Formula & Symmetry & Functional & Remark & Energy of mixing from SrMg2SbBi and SrCd2SbBi in the P3m1 structure [meV/atom] \\
\hline
ordered SrMg$_{1.5}$Cd$_{0.5}$SbBi & Cm & AM05 & doubtful: it includes the strain energy of another functional's geometry & -3.391 \\